Simulation summary

At the ωB97X-D3(BJ) level, the gas-phase addition of N$_2$H$_4$ onto Mo((CH$_3$)$_3$CN)2(N(CH$_3$)$_2$)2, yielding the adduct Mo((CH$_3$)$_3$CNH)((CH$_3$)$_3$CN)(N(CH$_3$)$_2$)2(NH$_2$NH) shows an atomic charge of Mo in the first reactant from Hirshfeld population analysis of 0.76 e, a H–N bond length (reacting bond, second reactant) of 1.02 Å and a Mayer bond index for the H-N bond that reacts in the second reactant of 0.99.